First-principles data

[r2SCAN] MgHf2O5 in Cmcm, orthorhombic: energy of formation = -3.55 eV/atom
[r²SCAN+U+rVV10] O1-NiO2 in P-3m1, trigonal: volume = 9.6 Å³/atom
[r2SCAN] Fe4Ni2Pt in P4/mmm: density = 10.49 g/cm³, energy above competing phases = 35 meV/atom, cohesive energy = 4.95 eV/atom, states at Fermi level = 0.70 per eV per atom
[r2SCAN] AlSi6 in Pmm2, orthorhombic: energy of formation = 0.03 eV/atom